Calculated properties

At the GGA-PBEsol level, GaP [P42/mnm] shows a maximum phonon frequency at Γ (simulation cell) of 394.8 1/cm.

At the HSE06 hybrid DFT level, Sr2MnCdO2Se2 [Cm] (on the lattice of Sr2MnZnO2Se2) shows a maximum phonon frequency at Γ (simulation cell) of 614.7 1/cm and a largest local magnetic moment (spin contribution) of 3.990 μ_B.